Calculated properties

compound & symmetry & case & theory & remark & result \\
\hline
Ga$_2$AlPSb$_2$ & P3m1 & - & RPBE & - & D(E) averaged from about 0.2 eV below to about 0.2 eV above E$_F$ 0.037 states/eV per atom \\
NaH & Fm-3m & - & PET-MAD-S 1.6 (machine-learned potential) & - & G$_{VRH}$ 21.06 GPa; E$_{VRH}$ 46.69 GPa; elastic stiffness coefficient c$_{11}$ 44.80 GPa; elastic stiffness coefficient c$_{12}$ 7.40 GPa; elastic stiffness coefficient c$_{44}$ 22.80 GPa; Voigt-Reuss-Hill Poisson ratio ν$_{VRH}$ 0.108 \\
beta-AlF$_3$ & - & neutral v$_{\mathrm{F}}$ (site 1 of 4), 24-atom cell, F-rich & DFT-LDA & doubtful: it includes the strain energy of another functional's geometry & formation enthalpy 7.25 eV \\
InGaN$_2$ & P3m1 & (11$\bar{2}$0) surface plane, 10.1 Å film & DFT (PBEsol) & - & E$_{vac}$ − E$_{CBM}$ 4.69 eV \\
HfZrTi$_2$N$_4$ & R$\bar{3}$m & - & PET-MAD-S 1.6 (machine-learned potential) & - & formation enthalpy -1.94 eV atom⁻¹ \\
Al$_5$As$_4$Sb & R3m & Hg$_{\mathrm{Al}}$ (site 1 of 5), 1 in 20 & DFT (PBEsol) & - & ΔE$_{sub}$ 1.22 eV \\
ScBiSb$_2$Te$_6$ & - & neutral v$_{\mathrm{Te}}$ (site 2 of 6) in a sheet, 20-atom cell & r2SCAN meta-GGA & doubtful & ionization potential (IP) 5.04 eV \\
RuNiGe$_2$ & P2$_1$ & - & PET-OMat-S (machine-learned potential) & - & cell volume per atom 13.8 Å^3/atom \\